Computed values

| crystal | symmetry | system | functional | result |
|---|---|---|---|---|
| SnGe$_{2}$O$_{4}$ | Pbam | - | r²SCAN | bulk modulus 78 GPa |
| GeTaMoO$_{6}$ | P4$_{2}$nm | - | r2SCAN+U+rVV10 | largest atomic moment 1.69 μB; magnetisation 0.00 T; lead of parallel spins over the best other order -16 meV per magnetic atom |
| Cd$_{3}$Cs$_{2}$S$_{4}$ | Ccce | neutral cadmium vacancy defect | r2SCAN+rVV10 | change of the net moment by a vacancy 0.00 μB |
| Ca6Nb21C26 | Fm-3m | - | r²SCAN | shear modulus 171 GPa; Young's modulus 414 GPa |
| YTlS$_{2}$ | R$\bar{3}$m | (0001)-oriented surface | r2SCAN+rVV10 | semilocal ionisation energy 4.06 eV; semilocal electron affinity 2.38 eV |
| ZrCu4Al | F-43m | (110) surface | r²SCAN | work function 4.46 eV |
| Pt$_{9}$MnNa$_{2}$Si$_{5}$ | C2 | - | r²SCAN | bulk modulus 120 GPa |
| SnLa$_{3}$N | R$\bar{3}$m | - | PBEsol | volume 25.6 Å³/atom |
| ThPbO$_{4}$ | P2$_{1}$/c | elements: metals | HSE06+D3 | energy of the cheapest swap of two unlike atoms 0.97 eV |
| Cu2TiSi4O12 | C2/m | - | r2SCAN+U+rVV10 | magnetic moment 0.00 μB/atom |
| ordered ZnGa$_{0.6}$Al$_{0.4}$AsS | Pmm2 | - | r²SCAN | magnetic moment 0.00 μB/atom |
| MgSrSbCl | R$\bar{3}$m | - | QSGW with the vertex | band gap by QSGW with the vertex 2.80 eV; least direct gap by QSGW with the vertex 3.16 eV |
| SnCs$_{2}$Se$_{2}$S | C2/m | - | r2SCAN+rVV10, at 300 K with vibrations | volume at 300 K with vibrations by r2SCAN 38.70 Å³ per atom |
| Al$_{2}$CuRh | Fm$\bar{3}$m | - | r²SCAN | density 6.96 g/cm³; energy above competing phases 80 meV/atom; cohesive energy 4.80 eV/atom; states at Fermi level 0.33 per eV per atom |
| CsKSH$_{2}$Se | P2$_{1}$/m | - | r2SCAN+rVV10 | volume 27.7 Å³/atom |
| V$_{3}$B$_{2}$O$_{6}$ | Pnnm | ion: Cu, by: interstitial, directions: 1 | HSE06 (on a learned potential's structures, which DFT didn't relax again where its forces were small, with any size correction from that potential's own relaxations, and in HSE06's lattice) | migration barrier for interstitial Cu along the easiest path, by HSE06 1.87 eV |